With DFT (r2SCAN), we obtain for the (110) surface of HfZrW4 in F-43m an E_surf of 3.26 J m-2.

With r2SCAN+rVV10, we obtain for the (0001) La3BiS6 surface in R-3 an E_surf of 0.58 J m-2.

With r2SCAN+rVV10, we obtain for Ga4GeS4 in Pa-3 a maximum directional lattice thermal conductivity at 300 K from the Boltzmann transport equation with r2SCAN of 8.79 W/m·K.

With r2SCAN+rVV10, we obtain for HfSe5 in Cmcm a formation enthalpy of -0.75 eV/atom.

With DFT (r2SCAN), we obtain for the (10-10) GdCo3ZnB surface in P6/mmm an E_surf of 1.96 J m-2.

Calculations on PdPb2 in I4/mcm with r2SCAN+rVV10 yield a bulk modulus B0 of 80 GPa.

With AMSET without the carriers' screening of phonons (r2SCAN's bands fitted to HSE06's, with spin-orbit coupling), we obtain for YAgTe2 in P-42_1m an electron mobility at 600 K (AMSET) of 17 cm²/(V s), an AMSET power factor at 600 K and optimal electron doping of 17.9 μW/(cm K²), a Seebeck coefficient calculated with AMSET at 600 K and an electron concentration of 10¹⁹ cm⁻³ of -410 uV/K, a ZT at optimal n-type doping (T = 600 K, assumed κL) of 0.59, an AMSET electron mobility along the second-best axis at 600 K of 10 cm²/(V s) and an electron POP scattering rate at 600 K (undoped crystal) of 170.0 per ps.

Calculations on YBi(AsO4)2 in I-4m2 with DFT (r2SCAN) yield a bulk modulus B0 of 130 GPa.

With DFT (r2SCAN), we obtain for Pt5ZnGe in P4/mmm a current spin polarization (I_maj − I_min)/(I_maj + I_min) of 0.00 %, a minimum directional plasma frequency of 4.79 eV, a ħω_p (largest principal component) of 5.50 eV, a resistivity–MFP product of 10.5 10⁻¹⁶ Ω m², a (ρλ)_min (best transport axis) of 9.9 10⁻¹⁶ Ω m² and a resistivity–mean free path product along the least favorable axis of 11.9 10⁻¹⁶ Ω m².

Calculations on dhcp Pr in P6_3/mmc with r2SCAN, with independent particles yield an extinction coefficient k of the film at 193 nm of 1.33, an optical constant n of the film at a wavelength of 193 nm of 0.65 and a thickness for OD 3 at 193 nm of 88 nm.

With isotropic Eliashberg theory in r2SCAN, we obtain for NiZnGa in P63/mmc a Tc obtained from the isotropic Eliashberg equations with the r²SCAN functional of 0.0 K.

Calculations on Ti2Cu in I4/mmm with DFT (r2SCAN) yield a theoretical density of 5.80 g/cm^3, a decomposition energy ΔEd (compound minus competing phases) of -19 meV atom⁻¹, an atomisation energy per atom of 4.54 eV/atom and a DOS(EF) of 0.45 per eV per atom.